Simulation summary

[PBEsol on rescaled r2SCAN geometries] Rh (Fm-3m, no. 225), freestanding 1.76-nm-thick (111)-oriented thin film, 8 atomic layers thick, top surface covered by an ordered oxygen overlayer at 8 atoms nm⁻², T = 300 K, current ∥ [1-21] (remark: not checked against measurements; functionals differ widely on its moments; for the clean film: the relaxation wasn't fully converged): ratio to the clean film's ballistic conductance (along the same crystal direction) = 0.902
[DD-PBE0 on HSE06 geometries] ZnO, v_Zn center, q = -1, S = 1/2, approximate Cs symmetry: net spin on all the O atoms = 0.98 electrons, net spin on all the Zn atoms = 0.02 electrons
[r2SCAN + Landauer transport] the fcc Rh(111) / 1 atomic plane of bcc Ta(110) / fcc Rh(111) junction, listed from the bottom up, matched at 11:9:11 surface cells, strained by up to 0.4%, each crystal's close-packed rows turned from the last one's by 5° then 5°, the two leads twinned (remark: this method missed its lab check on sharp joins of pure metals; an idealized interface; it has moments that may be an artifact): specific resistance = 1.01 fΩ m², mean electron reflection probability = 69.0 %, Landauer conductance per area = 0.6826 ×10¹⁵ S/m²
[r2SCAN-D4//ωB97X-D3(BJ)] the gas-phase dissociative ionization e⁻ + TiCl3(OSiMe3) → TiCl2(OSiMe3)⁺ (rearranged) + Cl + 2 e⁻ (remark: not checked against measurements): thermochemical threshold energy at 0 K = 11.54 eV
[rev-vdW-DF2] Al(CH3CH(CH2)CH3)2F* → Al(CH3CH(CH2)CH3)F* + CH3CH(CH2)CH3* on the Al/Ni-terminated NiAl(110) surface (remark: this method puts whole depositions too far uphill): reaction energy (each species adsorbed separately) = 0.21 eV
[a collision-limit estimate on CCSD(T)//PBE0-D3(BJ)] gas-phase reaction Hf(OMe)3(OtBu) → Hf(OMe)3 + OtBu (remark: not checked against measurements): log10 of an upper bound on the high-pressure rate constant in s⁻¹ (200 °C) = -35.0, log10 of an upper bound on the high-pressure rate constant in s⁻¹ (300 °C) = -25.1, log10 of an upper bound on the high-pressure rate constant in s⁻¹ (400 °C) = -18.1
[r2SCAN ΔSCF] Si, (As_Si + Pt_Si) complex, charge +1, atom: Si with 3 Si at 2.34 to 2.36 Å and 1 As at 2.40 Å, 2.4 Å from the defect (remark: such values missed their lab check; one k-point can split like atoms by about 0.3 eV; the frozen core may make Si's shifts 10 to 20% too large): core-level Si 2p binding-energy shift (relative to the perfect crystal) = 0.61 eV, initial-state part of the Si 2p shift (relative to the perfect crystal) = 0.65 eV, final-state (screening) part of the Si 2p shift (relative to the perfect crystal) = -0.04 eV
[r2SCAN+rVV10//rev-vdW-DF2] surface reaction Al(CH3CH(CH2)CH3)2Br(ads) → Al(CH3CH(CH2)CH3)2(ads) + Br(ads) on Al3Ti(110) with Al termination (remark: the same calculation in rev-vdW-DF2 missed its lab check): activation barrier from the adsorbed reactant = 0.08 eV, energy of the transition state relative to the gas-phase reactant = -1.46 eV
[transition-state theory on RPBE//r2SCAN+rVV10] clean AlN (11-20) facet, reaction Mg (adatom) + Al (top layer) → Mg (top layer) + Al (adatom) (an adatom's exchange into the top layer), 1.07 nm² simulation cell (remark: not checked against measurements): log10 of the rate constant of crossing the barrier in s⁻¹ (1100 °C) = 7.7, log10 of the rate constant of crossing the barrier in s⁻¹ (1350 °C) = 8.5, log10 of the rate constant of crossing the barrier in s⁻¹ (1600 °C) = 9.1
[PBEsol + transition-state theory with r2SCAN vibrations] the Os adatom on Al-terminated CsCl-type OsAl(100), ideal cut, lowest-energy termination (remark: the same calculation in r2SCAN missed its lab check on pure metals' adatoms): log10 of the defect's own diffusion coefficient in cm²/s at 300 °C = -15.5, log10 of the surface mass-transport diffusivity δD in cm³/s at 100 °C (stoichiometric crystal) = -58.8, log10 of the surface mass-transport diffusivity δD in cm³/s at 300 °C (stoichiometric crystal) = -40.9, log10 of the surface mass-transport diffusivity δD in cm³/s at 400 °C (stoichiometric crystal) = -36.0
[detailed balance with unit sticking on rev-vdW-DF2] CH3CHCHC(CH3)O adsorbed on the Co/Si termination of CoSi(100) (remark: this method missed its lab check on binding energies): log10 of the desorption rate constant in s⁻¹ (200 °C) = -3.7, log10 of the desorption rate constant in s⁻¹ (300 °C) = 0.3, log10 of the desorption rate constant in s⁻¹ (400 °C) = 3.1
[HSE06 + Boltzmann transport with a constant relaxation time] ScRhSi (Pnma, no. 62), r2SCAN cell and atomic positions, with c > a > b (remark: the same calculation in r2SCAN missed its lab check on Hall coefficients for a constant mean free path; the mean Hall coefficient's sign depends on the scattering that is assumed): ordinary weak-field Hall coefficient at 295 K (negative if electron-like) (field along a) = 3.35 ×10⁻¹⁰ m³/C, ordinary weak-field Hall coefficient at 295 K (negative if electron-like) (field along b) = 2.45 ×10⁻¹⁰ m³/C, ordinary weak-field Hall coefficient at 295 K (negative if electron-like) (field along c) = -2.81 ×10⁻¹⁰ m³/C, ordinary weak-field Hall coefficient at 295 K (negative if electron-like) (averaged over directions) = 0.998 ×10⁻¹⁰ m³/C
[HSE06 + one-dimensional multiphonon theory] α-Al2O3 (R-3c, no. 167), Cd_Al center, spin magnetic moments of 2 and 1 μB in charge states +1 and 0, respectively (remark: the carrier changes its orbital on the way; such values missed their lab check badly, and real capture can be far faster): direct multiphonon capture cross-section at 300 K (hole capture at charge 0) = 2.2e-15 cm², direct multiphonon capture cross-section at 150 K (hole capture at charge 0) = 3e-15 cm², direct multiphonon capture cross-section at 450 K (hole capture at charge 0) = 1.8e-15 cm², direct multiphonon capture coefficient at 300 K (hole capture at charge 0) = 1.7e-08 cm³/s, activation energy of the capture cross-section near 300 K (hole capture at charge 0) = -0.01 eV
[r2SCAN+rVV10] a-HfO2 with an OH site density of 6.7 sites/nm², reaction O-H* + Hf(MeCp)2Me(OMe) → O-Hf(MeCp)2(OMe)* + CH4 (Hf(MeCp)2Me(OMe) = methoxo(methyl)bis(methylcyclopentadienyl)hafnium) at a full inhibitor layer of bis(dimethylamino)dimethylsilane (bound by SiMe2(NMe2)2 + H* → SiC4H12N* + C2H7N; 1.7 per nm²), less one molecule per cell,, 1.19 nm² periodic slab model (remark: a spectator ligand has slipped on or left its metal; one patch of a glass that a learned potential made): Bader charge of the reacting H atom at the transition state = 0.49 e, Bader charge of the reacting Hf atom at the transition state = 2.42 e, Bader charge of the reacting C atom at the transition state = -0.49 e
[r2SCAN+rVV10] AlN in non-crystalline form, one N2 molecule, energetically preferred site in one glass model, centered 1.93 Å from the nearest atom of the unperturbed network, closest approach N–Al at 2.11 Å, guest at rest (remark: a learned potential made the glass; bonds of the glass change; for the intact gas, which may also react with the glass; the gas is partly an ion, which semilocal DFT favours): harmonic wavenumber of the guest with the glass held still (highest mode) = 2320 cm-1, harmonic wavenumber of the guest with the glass held still (2nd highest mode) = 330 cm-1, harmonic wavenumber of the guest with the glass held still (3rd highest mode) = 320 cm-1, harmonic wavenumber of the guest with the glass held still (4th highest mode) = 290 cm-1, harmonic wavenumber of the guest with the glass held still (5th highest mode) = 250 cm-1, harmonic wavenumber of the guest with the glass held still (6th highest mode) = 190 cm-1
[HSE06 ΔSCF on r2SCAN geometries] amorphous InGaZnO_x (In/Ga/Zn molar ratio 3/1/2), O atom (neighbours Zn at 1.95 Å (which has 4 O), In at 2.06 Å (6 O), In at 2.08 Å (5 O)), pristine, quenched model 7 (remark: not checked against measurements; a learned potential made the glass): core-level O 1s binding-energy shift (relative to its element's mean in the defect-free film) = -0.38 eV
[scalar-relativistic r2SCAN] an isolated pair of neutral Ne and Na atoms, lowest electronic state found, spin-unrestricted: net number of unpaired spins (1.4 Å apart) = 1, net number of unpaired spins (1.5 Å apart) = 1, net number of unpaired spins (1.6 Å apart) = 1, net number of unpaired spins (1.8 Å apart) = 1, net number of unpaired spins (2 Å apart) = 1, net number of unpaired spins (2.2 Å apart) = 1
[scalar-relativistic r2SCAN] isolated neutral N–Mo diatomic system, lowest electronic state found, relative to the separated-atom limit (remark: not checked against measurements): interaction energy (1 Å apart) = 31.74 eV, interaction energy (1.1 Å apart) = 15.24 eV, interaction energy (1.2 Å apart) = 5.637 eV, interaction energy (1.3 Å apart) = 0.061 eV, interaction energy (1.4 Å apart) = -3.035 eV, interaction energy (1.5 Å apart) = -4.550 eV
[DFT (r2SCAN)] amorphous In-Ga-Zn oxide (In:Ga:Zn = 2:1:1), O atom (bonded to 3 In and 1 Ga; 2.75 Å from the defect) at an O vacancy holding one H (charge +1; as H on metal; the missing O was bonded to 1 In and 2 Ga; nearest metals Ga at 1.8 Å, In at 2.0 Å, Ga at 2.7 Å, Zn at 3.2 Å and In at 3.3 Å) (remark: not checked against measurements; a learned potential made the glass; without the cell's charged background, about 0.2 eV higher per unit of positive charge; with the core hole its sign may differ): initial-state O 1s binding-energy shift (relative to its element's mean in the defect-free film) = 0.51 eV, initial-state O 1s binding-energy shift (relative to the same atom without the defect) = 0.06 eV
[PBEsol on r2SCAN+rVV10 geometries] substitutional Ta_Hf defect at the (010) 180° domain wall of Pca2_1 HfO2, locally Pbca boundary, tetragonal motif reversed, polar layers not offset, defect with charge +1 at (0, 0, 0) in the paraelectric parent cell, 53 Å² of boundary per defect, boundary motion via O ions crossing the metal-atom plane (remark: not checked against measurements): barrier for the same area of wall without the defect = 0.806 eV
[r2SCAN+rVV10] Ti_W + H adatom pair in a suspended 2H-WS2 monolayer (remark: the same atoms are lower as another defect; a lower bound, as the guest's own compounds aren't counted; not checked against measurements): formation energy when neutral (W-rich, with Ti from hcp Ti and H from H2 gas) = -0.20 eV, formation energy when neutral (S-rich, with Ti from hcp Ti and H from H2 gas) = -2.75 eV
[DFT (r2SCAN)] ZrN (Fm-3m, no. 225), V_N–F complex (remark: not checked against measurements): log10 of the vacancies per host atom needed to trap half of the F (100 °C) = -40.4, log10 of the vacancies per host atom needed to trap half of the F (400 °C) = -22.8, log10 of the vacancies per host atom needed to trap half of the F (800 °C) = -14.7
[PBE0-D3(BJ)] gas-phase reaction SiMe2 → SiMe + Me: bond dissociation enthalpy at 298 K = 301.6 kJ/mol, reaction entropy at 298 K and 1 bar = 141 J/(mol K)
[r2SCAN ΔSCF on r2SCAN+rVV10 geometries] gaseous triisopropylaluminium (Al(iPr)3), C atom (bonded to H, 2 C and Al; one of 3 alike), molecule in isolation (remark: its lab check passed, but lacked some of these elements): core-level C 1s binding energy (from the vacuum level, calibrated to one measured line) = 289.31 eV, core-level C 1s binding-energy shift (relative to C bonded to 4 H in gaseous CH4) = -1.53 eV, initial-state part of the C 1s shift (relative to C bonded to 4 H in gaseous CH4) = -0.08 eV, final-state (screening) part of the C 1s shift (relative to C bonded to 4 H in gaseous CH4) = -1.45 eV
[r2SCAN + Boltzmann transport] CsCl-type IrAl(110) with 4.0 O atoms per nm², deposited at random and annealed, mean of 2 samples, 101 Å² surface cell (remark: this method missed its lab check on pure metals; a wider cell would probably scatter more): diffuseness 1 - p of electron scattering (share of drift momentum lost, 0 if specular) = 0.493, added resistivity times thickness per surface of a thick film (averaged over current directions) = 21.43 μΩ cm nm, added resistivity times thickness per surface of a thick film (current along [001]) = 15.64 μΩ cm nm, added resistivity times thickness per surface of a thick film (current along [1-10]) = 27.02 μΩ cm nm
[DFT-PBEsol] wurtzite AlN with B on 16.7% of the cation sites, (0001) film at +1% biaxial strain, one quasi-random Al40B8N48 cell, uniform polarization reversal through the layered hexagonal structure (remark: not checked against measurements): switching barrier = 312.5 meV per formula unit, energy of the reversed state relative to the start, with the dopants left in place = 1.4 meV per formula unit
[hybrid DFT (HSE06)] ferroelectric LiTaO3, W_i center (remark: a lower state may be missing; spin-orbit coupling matters here, and is left out; less sure for a partly filled d or f shell; a charge may not be stable; the host's gap is unsure; the guest may have taken a host atom's site; this method missed its lab check): transition level above valence band (+3/+2) = 4.23 eV, transition level below conduction band (+3/+2) = 1.26 eV, transition level above valence band (+2/+1) = 4.45 eV, transition level below conduction band (+2/+1) = 1.04 eV
[LAK + Boltzmann transport with a constant mean free path] SrGaGe (P63/mmc, no. 194), DFT-r2SCAN optimised crystal structure (remark: the same calculation in r2SCAN missed its lab check; the mean Hall coefficient's sign depends on the scattering that is assumed): ordinary weak-field Hall coefficient at 295 K (negative if electron-like) (field along a) = -1.35 ×10⁻¹⁰ m³/C, ordinary weak-field Hall coefficient at 295 K (negative if electron-like) (field along c) = 3.26 ×10⁻¹⁰ m³/C, ordinary weak-field Hall coefficient at 295 K (negative if electron-like) (averaged over directions) = 0.190 ×10⁻¹⁰ m³/C
[r2SCAN on PBEsol geometries] Mo (Im-3m, no. 229), substitutional W on the Mo site at the 1/2⟨111⟩ screw dislocation, b = 1/2⟨111⟩, ξ ∥ ⟨111⟩, defect repeated periodically every 8.1 Å along the line (remark: this method missed its lab check in other metals; only the best place tried, as it's hardly bound or is repelled): binding energy to the dislocation (positive if they attract) = 0.00 eV
[r2SCAN+rVV10] OSG (SiCOH) with two methyl groups per three Si atoms (modeled as Si27C18O45H54), one Xe atom, energetically preferred site in one glass model, centered 2.93 Å from the nearest atom of the unperturbed network, closest approach Xe–H at 3.29 Å, guest at rest (remark: the glass is a bond-switching model): Bader charge of Xe = 0.04 e, largest displacement of an atom of the glass = 0.72 Å, strain energy of the glass = 0.06 eV
[binary-encounter-Bethe (BEB) theory on Hartree-Fock orbitals with an ωB97M-V threshold] gaseous CH2FCHF, name: 1,2-difluoroethyl radical: peak total electron-impact ionization cross section = 6.17 Å²
[r2SCAN+rVV10] InGaZnO4 in non-crystalline form, one H2O molecule, energetically preferred site in one glass model, centered 2.05 Å from the nearest atom of the unperturbed network, closest approach H–O at 1.31 Å, guest at rest (remark: a learned potential made the glass; bonds of the glass change; for the intact gas, which may also react with the glass): harmonic wavenumber of the guest with the glass held still (highest mode) = 3120 cm-1, harmonic wavenumber of the guest with the glass held still (2nd highest mode) = 1880 cm-1, harmonic wavenumber of the guest with the glass held still (3rd highest mode) = 1540 cm-1, harmonic wavenumber of the guest with the glass held still (4th highest mode) = 1240 cm-1, harmonic wavenumber of the guest with the glass held still (5th highest mode) = 1010 cm-1, harmonic wavenumber of the guest with the glass held still (6th highest mode) = 900 cm-1